When LaCu2BiO2Se2 (No. 99) is calculated with LC-ωPBE, the computed lowest direct bandgap is 5.477 eV.
We ran DFT (PBEsol) on Cs2Hg3Pb2S8 (No. 2) and found that its computed lowest direct bandgap is 0.979 eV.
When NaCaCoH6 (No. 216) is calculated with hybrid DFT (HSE06), the computed lowest direct bandgap is 4.492 eV.
We ran hybrid DFT (HSE06) on Cs2AuI (R3m) and found that its computed lowest direct bandgap is 3.654 eV.
We ran hybrid DFT (HSE06) on KRb3Cl4F4 (Amm2) and found that its computed lowest direct bandgap is 4.768 eV.
We ran HSE06+D3(BJ) on Al2SnSi3O11 (P1) and found that its computed lowest direct bandgap is 4.369 eV.
We ran hybrid DFT (HSE06) on ordered Si0.25Ge0.75 (No. 160) (+3% equibiaxial strain in (0001)) and found that its computed lowest direct bandgap is 0.377 eV, its E(ε) − E(0) is 22.72 meV per atom and its mean in-plane normal stress in the tension-positive convention is 5.189 GPa.
When Ba2SrCaTe4 (No. 10) is calculated with DD-r²SCANH, the computed lowest direct bandgap is 2.823 eV.